{"formula": "a Si dangling bond (backed by three O) near the interface of SiO2 on Si0.75Ge0.25(110) strained to Si", "case": "4.3 Å into the amorphous SiO2 from interface 2, total charge 0, reaction: Si-H + NH3 → Si-NH2 + H2", "xc": "RPBE", "remark": "one path at one site in one model; an end point may not be fully relaxed; may include a change elsewhere in the stack; the path dips below its start; the reactants have a lower arrangement; not checked against measurements", "initial state (IS) energy with the noninteracting neutral passivated defect and NH3 gas molecule as the reference [eV]": 1.47}
{"formula": "one Pb atom on free-standing monolayer 1H-MoS2 with Nb in place of one Mo", "case": "at the transition state for passing through", "xc": "r2SCAN+rVV10", "atom–sheet distance, measured from the sheet's mid-plane [Å]": 0.00, "atoms-in-molecules (AIM) charge on Pb [e]": 0.63, "Hirshfeld magnetic moment of Pb [μB]": 0.03, "net magnetic moment (spin) [μB]": 1, "shortest Pb–S distance d_min [Å]": 2.44, "shortest Pb–Mo distance d_min [Å]": 2.46}
{"formula": "O vacancy near the interface of an amorphous HfO2 layer on a WS2 monolayer", "case": "6.1 Å into the amorphous HfO2 from interface 2, at a site bonded to 3 Hf", "xc": "TASK", "remark": "one site in one model; shallow levels aren't counted; a nearby site is lower; a lower state of another sort isn't counted; a lower structure may be missing", "lowest-energy charge state throughout the monolayer WS2 gap [e]": 2}
{"formula": "Si(100)-(2×1):H with one H per dimer Si atom", "case": "one impact of a neutral 5 eV H atom, incident along the normal, on a line that passes 1.92 Å from Si 1.2 Å below the top and 0.14 Å from Si 2.5 Å below the top, slab at 0 K, depths below the host's highest atom, negative above it", "xc": "r2SCAN molecular dynamics", "remark": "one trajectory, not a mean", "instantaneous separation r between the projectile and its nearest neighbour at 0.3 fs [Å]": 2.88, "instantaneous separation r between the projectile and its nearest neighbour at 2.3 fs [Å]": 2.73, "instantaneous separation r between the projectile and its nearest neighbour at 4.3 fs [Å]": 2.73, "instantaneous separation r between the projectile and its nearest neighbour at 6.3 fs [Å]": 2.56, "instantaneous separation r between the projectile and its nearest neighbour at 8.3 fs [Å]": 2.19, "instantaneous separation r between the projectile and its nearest neighbour at 10.3 fs [Å]": 1.66}
{"formula": "a-InGaZnO (In:Ga:Zn = 1:3:6)", "case": "Ga atom (bonded to 4 O; 2.39 Å from the defect) at interstitial H (charge -1; as a hydroxyl; nearest metals Zn at 2.2 Å, Zn at 2.4 Å, Ga at 2.4 Å, Zn at 2.7 Å and Zn at 2.8 Å)", "xc": "DFT-r2SCAN", "remark": "not checked against measurements; a learned potential made the glass; metals trap two of the electrons, and in HSE06 such forms are almost never as stable as charge +1; includes a lasting rearrangement of the glass; without the cell's charged background, about 0.2 eV higher per unit of positive charge; with the core hole its sign may differ", "initial-state Ga 1s core-level binding energy shift relative to the Ga average in the defect-free film [eV]": 0.42, "ΔEB(Ga 1s, initial state) with respect to the same site in the defect-free cell [eV]": 0.33}
{"formula": "Si3H8* → SiH3SiHSiH3* + H* step on PtSi(011) with Si termination, axes b < a < c, and 6.3 Cl per nm² preadsorbed", "case": "1.58 nm² cell", "xc": "harmonic transition-state theory on RPBE//rev-vdW-DF2", "remark": "the surface itself rearranges", "log₁₀(k_−1/s⁻¹), reverse step, per site with θ = 1 for each reacting adsorbate, T = 300 °C": 8.2, "log10 of the probability of reaction per impinging gas molecule at 300 °C, provided the layer does not block it": -24.6}
{"formula": "hydrolysis of the Si–N linkage of the Si(NH2)2-NH moiety in a ring-shaped silicon nitride model cluster, Si(NH2)2NH(SiH2NH)3, in water with H3O⁺ acting as the acid", "case": "3 further explicit waters, etchant at 1 mol/L, associative path", "xc": "PBE0-D3(BJ)/SMD//B3LYP-D4", "remark": "this method missed its lab check", "complexation free energy at 25 °C (reactant complex minus separated reactants) [kJ/mol]": -24.5, "Gibbs energy of activation Δ‡G for TS1 measured from the isolated reactants (formation of the Si-O bond, 25 °C) [kJ/mol]": 0.7, "free energy of intermediate 1 (adduct) at 25 °C with respect to the separated reactants [kJ/mol]": -14.5, "relative Gibbs energy of TS2 (hydrogen transfer, 25 °C, separated reactants as zero) [kJ/mol]": -14.8, "ΔG(IM2) relative to isolated reactants (adduct, T = 25 °C) [kJ/mol]": -14.8, "relative free energy of TS3 (2 H transfers, 25 °C, isolated reactants = 0) [kJ/mol]": 1.0}
{"formula": "tungsten carbide (W2C)", "sg": "P-31m", "case": "oxygen trapped by the carbon vacancy, the lowest of the inequivalent C sites, O next to 4 W and 2 C", "xc": "r2SCAN+rVV10 on rescaled r2SCAN geometries", "remark": "not checked against measurements; includes the vacancy's move to another kind of site", "vacancy trapping energy of interstitial oxygen neglecting zero-point energy (positive when trapping is favorable) [eV]": 0.71, "Eb(O–vacancy) for interstitial O (positive = bound, incl. r²SCAN ZPE) [eV]": 0.70}